Calculated properties

r2SCAN on HSE06 geometries run on HfO4Zr in Pc, no. 7, Al substituting for Zr complexed with an O-site vacancy, polar orthorhombic phase, Hf and Zr in alternate (001) planes, charge 0, spin 1/2, on the O site with 2 Hf and 2 Zr at a mean 2.19 Å, about C1 symmetry, nucleus: O with 2 Hf at 2.11 to 2.19 Å and 2 Zr at 2.19 to 2.36 Å, 4.11 Å from the atom with the most spin (remark: the sign means little, as η is near 1) finished: ¹⁷O NQCC = 1.28 MHz